Computed values

Formula & Space group & Functional & Remark & Formation energy [eV per atom] \\
\hline
Pb2Hg2SeTe3 & Pmm2 & DFT (LDA) & doubtful: it includes the strain energy of another functional's geometry & -0.24 \\
HfVPtS6 & #8 & rVV10 & - & -0.98 \\
Cs4Cu2PBi & Amm2 & MACE-MPA-0 (machine-learned potential) & - & -0.24 \\
BeZrIrAl & #111 & DFT-r2SCAN & - & -0.58 \\
Ba2Mo2NO5 & P4/mmm & DFT-r2SCAN & - & -2.39 \\
ZrNi2Si2 & #139 & MS1 & - & -0.75 \\
Ti5Li3 & P4/mmm & DFT-r2SCAN & - & 0.23 \\
CdAu4As2 & #166 & DFT-PBEsol & - & 0.13 \\
BaMg5Au2 & #71 & DFT-PBEsol & - & -0.44 \\
CdHgZn6Te8 & Cm & DFT-r2SCAN & - & -0.50 \\
C4H7BrAtNS2 & #9 & DFT-r2SCAN & - & -0.19 \\
LiGaSe2 (lithium gallium selenide) & #115 & DFT-HSE06 & doubtful: it includes the strain energy of another functional's geometry & -1.03 \\
Nb3Co2PdSi3 & #156 & DFT-PBEsol & - & -0.33 \\
MgSn5Te6 & #12 & MACE-MPA-0 (machine-learned potential) & - & -0.39 \\
La3In2Ga & #164 & MACE-MPA-0 (machine-learned potential) & - & -0.53 \\
C24H14N2O2Se2 & P21/c & rVV10 & - & -0.08 \\